[PET-MAD-S 1.6 (machine-learned potential)] tetragonal RbClF (I4/mmm, no. 139): bulk modulus B = 23 GPa
[r2SCAN+rVV10] trigonal Mo2MnS2Se4 (P3m1, no. 156) (remark: not the ground state; doubtful: two programs disagree under rVV10): electronic DOS in a window of about ±0.2 eV centered on the Fermi energy = 0.193 states/eV per atom, spin polarization ratio near the Fermi energy = 87.24 %, maximum local spin moment = 3.331 μB
[PBEsol] Li2ZnSnSeTe3 (Cm): computed Eg (direct) = 0.492 eV
[r2SCAN] TiHfSi2 (Pmc21): EPC constant λ = 0.137, 300 K electron mean free path = 15.55 nm
[r2SCAN] Li4H2O2BrCl (Pm): lowest q = 0 optical phonon frequency ν_opt (minus sign if imaginary) = 63.65 cm⁻¹, relative permittivity εr (electronic contribution, averaged over directions) = 2.779, orientationally averaged refractive index in the long-wavelength limit = 1.667
[AK13] CdPb4S5 (Immm): effective mass of electrons = 0.32 mₑ
[HSE03+SOC] monoclinic Ta9Sn2Pb (C2/m, no. 12), biaxial ε∥ = -1.2%, (100) plane: electronic DOS in a window of about ±0.4 eV centered on the Fermi energy = 0.634 states/eV per atom, strain energy per atom = 3.917 meV per atom, average in-plane normal stress (+ tensile, − compressive) = -2.558 GPa
[r2SCAN+SOC] monoclinic Fr6H2BrCl3 (Cm, no. 8): computed Eg = 3.03 eV
[PBEsol] monoclinic RbK2NaBr4 (P2/m, no. 10), with the lattice vectors of RbK2NaI4 (remark: without LO-TO splitting): maximum zone-center phonon frequency (no LO-TO splitting) = 113 cm⁻¹
[r2SCAN] MnRuNiAl (F-43m), +2.25% uniaxial strain along [001]: net magnetic moment μ = 1.02 μ_B/atom
[PET-MAD-S 1.6 (machine-learned potential)] D022 TaPd3 (I4/mmm, no. 139), under uniaxial strain of +3.6% in the [100] direction (remark: without LO-TO splitting): maximum zone-center phonon frequency (no LO-TO splitting) = 206 cm⁻¹
[PBEsol] monoclinic Ta2VFe2Co (C2/m, no. 12): net magnetic moment μ = 0.11 μ_B/atom
[PET-OMAD-S (machine-learned potential)] monoclinic Pt4SiGe3 (Pm, no. 6): polycrystalline shear wave velocity = 2.021 km s⁻¹, elastic-constant Debye temperature TD = 269.4 K
[r2SCAN50] monoclinic manganese niobate (C2/m, no. 12): computed Eg = 6.89 eV
[HSE06] monoclinic Pb2MgSnTe4 (P2/m, no. 10): formation energy per atom = -0.53 eV per atom
[r2SCAN+rVV10] tetragonal Cu2MnGeS4 (I-4, no. 82): volume = 18.8 Å3/atom
[LDA] triclinic CuInPbTe3Se (P1, no. 1): volume = 30.0 Å3/atom
[PET-OMat-S (machine-learned potential)] tetragonal TiGaAs (P4/nmm, no. 129): Voigt–Reuss–Hill shear modulus = 25.50 GPa, Young's modulus E in the Hill approximation = 70.60 GPa, stiffness matrix element C11 = 149.6 GPa, stiffness matrix element C12 = 106.9 GPa, stiffness matrix element C13 = 64.64 GPa, stiffness matrix element C33 = 150.1 GPa
[HSE06] orthorhombic Cu2ZnSiS2Se2 (Fmm2, no. 42), at 4 gigapascals: computed Eg = 2.16 eV
[PET-MAD-S 1.6 (machine-learned potential)] tetragonal ScAg5Si (P4/mmm, no. 123) (remark: doubtful: it relaxed to a cell whose proportions differ from the given one's by over 8%; without LO-TO splitting): maximum zone-center phonon frequency (no LO-TO splitting) = 254 cm⁻¹
[r2SCAN0] trigonal MgCo3Mn6O16 (P3m1, no. 156) (remark: not the ground state): net magnetic moment μ = 1.04 μ_B/atom
[r2SCAN+D3(BJ)] Si3GeTe4I4 (P1): lattice constant a = 7.799 Å, b-axis length = 7.868 Å, unit cell dimension c = 8.042 Å, density = 4.529 g/cc, average nearest-neighbor distance = 2.450 Å, shortest I–neighbor distance in the first coordination shell = 2.434 Å
[PBEsol] InGaAsSb (P21/m): mean bond length between the As site and its 5 nearest neighbours = 2.614 Å
[GFN1-xTB (tight binding)] Ge5Si (P3m1), +0.8% uniaxial strain along [0001]: strain energy per atom = 0.527 meV per atom, axial stress under uniaxial loading (tensile positive) = 0.849 GPa
[HISS] tetragonal YPt2Pd (P4/mmm, no. 123): computed Eg = 0.00 eV
[HSE06] tetragonal Mg2Cd3Se5 (I-4m2, no. 119), biaxial ε∥ = +1%, (001) plane: computed Eg (direct) = 2.237 eV
[HSE12s] monoclinic Sr4As2ClBr (P2/m, no. 10): computed Eg = 2.00 eV
[PET-OMat-S (machine-learned potential)] tetragonal Na2Ca2PAs (P4mm, no. 99): lowest q = 0 optical phonon frequency ν_opt (minus sign if imaginary) = -57.14 cm⁻¹
[rVV10] tetragonal TlHBr2 (I4/mcm, no. 140): computed Eg = 2.06 eV
[r2SCAN] tetragonal Sc2HfCu (P4/mmm, no. 123) (remark: without LO-TO splitting): maximum zone-center phonon frequency (no LO-TO splitting) = 189 cm⁻¹
[PBEsol] MgCd5Te6 (C222), +1.5% shear strain between [010] and [001]: lowest q = 0 optical phonon frequency ν_opt (minus sign if imaginary) = 33.76 cm⁻¹
[LMBJ] trigonal SrCaS2O8 (P-3m1, no. 164): effective mass of electrons = 1.02 mₑ